First-principles data

[DFT-r2SCAN] Ca₃Au₂Ga (space group P4/mmm): shortest Ca–Au distance = 3.11 angstrom, shortest Ca–Ga distance = 3.18 angstrom